amorphous indium gallium oxide with an atomic In:Ga ratio of 1:2, Ga atom (bonded to 4 O; 3.72 Å from the defect) at an O vacancy (charge 0; the missing O was bonded to 2 In and 1 Ga; nearest metals Ga at 1.4 Å, In at 2.1 Å, In at 2.5 Å, Ga at 2.9 Å and Ga at 3.3 Å); LAK on r2SCAN geometries (remark: such values missed their lab check; a learned potential made the glass); ⁷¹Ga C_Q 9.8 MHz
cubic Y2O3 (Ia-3), Bi on Y's site, on the Y site with 6 O neighbours at a mean 2.28 Å, net spin 0 μB at charge 0 and 1 μB at charge -1; DD-r2SCAN (remark: one charge is never the lowest (negative U); such barriers missed their lab check, and real ones can be far lower); classical electron capture barrier at charge 0 from the configuration coordinate diagram 0.01 eV; electron capture barrier from Marcus theory (initial charge state 0) 0.00 eV
amorphous 2:1:2 indium-gallium-zinc oxide, O atom (bonded to 1 In and 2 Zn; 3.78 Å from the defect) at an O vacancy holding one H (charge -1; as H on metal; the missing O was bonded to 1 In, 1 Ga and 1 Zn; nearest metals Ga at 1.8 Å, Zn at 1.9 Å, Zn at 2.5 Å, In at 2.7 Å and Ga at 3.6 Å); r2SCAN (remark: not checked against measurements; a learned potential made the glass; it may ionize in a larger cell; metals trap two of the electrons, and in HSE06 such forms are almost never as stable as charge +1; without the cell's charged background, about 0.2 eV higher per unit of positive charge; with the core hole its sign may differ); initial-state chemical shift of the O 1s binding energy from its mean in the defect-free film -0.48 eV; initial-state contribution to the O 1s binding energy shift, referenced to the same atom with no defect present -0.03 eV
amorphous Ga-Zn oxide (Ga:Zn = 1:1), Ga atom (with a share of the trapped electrons; neighbours O at 1.90, 1.91 and 1.91 Å; nearest metal Ga at 2.54 Å; 1.88 Å from the defect) at an O vacancy (charge 0; the missing O was bonded to 3 Ga; nearest metals Ga at 1.5 Å, Ga at 1.9 Å, Ga at 2.1 Å, Zn at 3.2 Å and Zn at 3.6 Å); r2SCAN (remark: not checked against measurements; a learned potential made the glass; includes a lasting rearrangement of the glass; with the core hole its sign may differ); initial-state chemical shift of the Ga 1s binding energy from its mean in the defect-free film 0.01 eV; initial-state contribution to the Ga 1s binding energy shift, referenced to the same atom with no defect present -0.33 eV
α-Al2O3 (R-3c), Ge on Al's site next to Zn on Al's site, charge +1, spin 1/2, about C1 symmetry, nucleus: O with 3 Al at 1.86 to 1.96 Å and 1 Zn at 2.08 Å, with the most spin; HSE06; isotropic ¹⁷O HFCC -27.3 MHz; axial component of the ¹⁷O hyperfine tensor, (A∥ − A$_{iso}$)/2 -35.4 MHz; e²qQ/h for ¹⁷O -3.39 MHz; asymmetry parameter of the electric-field-gradient (EFG) tensor 0.74; net unpaired spin inside the atomic Voronoi polyhedron 0.212 electrons; atomic s spin population ρ$_s$ (PAW sphere) 0.005 electrons
Si-rich a-SiN:H with 13 at.% H (Si$_{52}$N$_{56}$H$_{16}$ model), reaction Si-N + HBr → Si-Br + H-N of one molecule with one Si-N bond, at one 1.74 Å bond picked for a low transition state and for a low product, with the attacked Si bonded to 2 N and 2 Si, and the leaving N to 1 H and 2 Si at angles of 113° and 138° to the bond, in the product; r2SCAN+rVV10 (remark: the glass is a bond-switching model; the attacked bond doesn't fully break); Si–N distance (attacked atom to leaving atom) 1.89 Å; distance between the attacked Si and the Br of the molecule 2.81 Å; r(Br_mol···H_transferred) 2.76 Å; separation between the departing nitrogen and the hydrogen being transferred 1.03 Å
hexagonal Ta$_5$N$_6$ (P6$_3$/mcm), Bi at the N position (Bi$_{N}$); optB86b-vdW on r2SCAN geometries (remark: not checked against measurements); solution energy of Bi relative to bulk Bi and N$_2$ 8.28 eV
amorphous gallium zinc oxide with an atomic Ga:Zn ratio of 2:1, O atom (neighbours Ga at 1.90 Å (which has 3 O), Ga at 1.93 Å (5 O), Zn at 2.12 Å (4 O), Ga at 2.14 Å (5 O); 3.04 Å from the defect) at an O vacancy holding one H (charge 0; as H on metal; the missing O was bonded to 2 Ga and 2 Zn; nearest metals Ga at 1.8 Å, Ga at 2.0 Å, Zn at 2.1 Å, Zn at 2.7 Å and Zn at 2.8 Å); LAK on r2SCAN geometries (remark: not checked against measurements; a learned potential made the glass; this form is never the stable one in HSE06); ¹⁷O isotropic hyperfine coupling constant -85.0 MHz; ¹⁷O hyperfine tensor eigenvalue closest to zero -72.0 MHz; ¹⁷O hyperfine principal value (intermediate in magnitude) -72.0 MHz; principal ¹⁷O HFCC (largest in magnitude) -110 MHz
NbSi2 (P6222), dissolved Au, rich limits set by the pure elements or spontaneous vacancies, ignoring other compounds; r2SCAN (remark: not checked against measurements); Q$_{int}$ (equilibrium, Nb-rich, from the most stable site) 4.25 eV; Q$_{int}$ (equilibrium, Si-rich, from the most stable site) 3.44 eV
lone W adatom on the Pd-alloyed Cu(100) surface, with Pd in 25% of top-layer sites; r2SCAN+rVV10 (remark: functionals disagree on its spin; the added element's arrangement is assumed); adatom–Cu bond length (shortest) at the most stable site 2.48 Å; h$_{ad}$ at the global-minimum site (zero at the clean surface's outermost atom) 1.62 Å; atoms-in-molecules (AIM) charge at the lowest-energy site 0.40 e; abs(μ$_{spin}$) on the adatom (Hirshfeld, lowest site) 2.97 μ_B
NH$_2$ on the bare GaP(110) surface, molecular adsorbate, areal density 0.80 nm⁻²; ωB97M-V//r2SCAN+rVV10 (remark: the same calculation in r2SCAN+rVV10 missed its lab check); adsorbate binding energy E$_b$ (more negative = stronger binding) -1.64 eV
amorphous In-Ga-Zn oxide (In:Ga:Zn = 1:4:1), O atom (neighbours Ga at 1.87 Å (which has 5 O), Ga at 1.90 Å (4 O), Ga at 1.90 Å (3 O); 2.95 Å from the defect) at an O vacancy with one H 2.3 Å away (charge 0; as H on metal; the missing O was bonded to 1 In and 2 Ga; the metals nearest to the vacant site are Ga at 1.7 Å, Ga at 2.0 Å, In at 2.2 Å, Zn at 3.1 Å and Ga at 3.2 Å); r2SCAN (remark: not checked against measurements; a learned potential made the glass; this form is never the stable one in HSE06); ¹⁷O isotropic hyperfine coupling constant -68.0 MHz; ¹⁷O hyperfine tensor eigenvalue closest to zero -59.1 MHz; ¹⁷O hyperfine principal value (intermediate in magnitude) -59.5 MHz; principal ¹⁷O HFCC (largest in magnitude) -85.5 MHz